Simulation summary

Task: estimate the HSEsol result for Cs2ZnGe3S8 (No. 14) (remark: it relaxed far from the starting structure).
Answer: calculated E_g (direct) 3.31 eV

Q: What does DFT-r2SCAN give for AgBiP2Se6 (No. 148)?
A: The ΔH_f is -0.24 eV atom⁻¹.

Task: estimate the revPBE+D3 result for LaFe4Sb12 (No. 204).
Answer: local spin moment on Fe 0.28 Bohr magnetons

In the lab, S (α, orthorhombic, Fddd) shows a Debye temperature of 527 K (298 K).
Task: estimate the HSEsol result for cyclohexasulfur (sulfur).
Answer: T_Debye 166 K